{"compound": "Rb2SrCaAs2", "space_group": "P-4m2", "method": "r2SCAN+rVV10", "electron DOS effective mass [m_0]": 0.26, "300 K effective density of conduction-band states NC [cm⁻³]": 3.3e+18, "splitting between the lowest and second-lowest conduction bands [eV]": 0.93, "effective mass of holes [m_0]": 1.6, "effective hole mass for density of states calculations [m_0]": 2.5, "VB effective density of states at 300 K [cm⁻³]": 9.7e+19}